Simulation summary

According to r2SCAN, the Ga$_{8}$Co$_{9}$Sb$_{2}$(001) surface (P4/mmm) has a work function of 4.38 eV. According to r2SCAN, the Pd$_{6}$Mg$_{2}$B(331) surface (Fm$\bar{3}$m) has a work function of 4.29 eV. According to r2SCAN, the Mo$_{2}$P(010) surface (Pnnm) has a work function of 4.56 eV. According to r2SCAN, the Cu$_{4}$S$_{3}$(10$\bar{1}$1) surface (P6$_{3}$/m) has a work function of 5.53 eV. At the r2SCAN level, the RuMo$_{2}$B$_{2}$(310) surface (P4/mbm) shows a work function of 4.51 eV. At the r2SCAN level, the TaGe(201) surface (P2$_{1}$3) shows a work function of 4.33 eV. According to r2SCAN, the Zr$_{2}$SrCN$_{2}$(01$\bar{1}$4) surface (P$\bar{3}$m1) has a work function of 2.63 eV. According to r2SCAN, the Ni$_{2}$HoB$_{2}$(021) surface (C2/c) (non-spin-polarized) has a work function of 4.12 eV. At the r2SCAN level, the B2 RhY(111) surface shows a work function of 3.28 eV. At the r2SCAN level, the (110) surface of CoNi7Si8 (P-1) (no spin) shows a work function of 5.16 eV. At the r2SCAN level, the Cu$_{2}$S(011) surface (Cmcm) shows a work function of 4.65 eV. According to r2SCAN, the ZnPt$_{6}$Ti(111) surface (P4/mmm) has a work function of 5.05 eV. According to r2SCAN, the V$_{2}$AlO$_{4}$(111) surface (Fd$\bar{3}$m) has a work function of 2.78 eV.